Calculated properties

When ScZn3 (#194) is calculated with DFT-r2SCAN, the bare intraband plasma frequency ħω_p is 4.76 eV, the minimum principal-axis bare plasma energy ħω_p,min is 4.53 eV, the lowest-energy plasmon is 13.86 eV, the plasmonic figure of merit −ε′/ε″ at 633 nm is 0.59, the solar absorptivity of the opaque material is 33 % and the daylight transmittance of a 10 nm film is 31 %. When CaRuO3 (#63) is calculated with DFT-r2SCAN, the mean Bader basin volume V_Bader of Ca is 10.7 Å3, the mean Bader basin volume V_Bader of Ru is 10.8 Å3 and the mean Bader basin volume V_Bader of O is 11.4 Å3.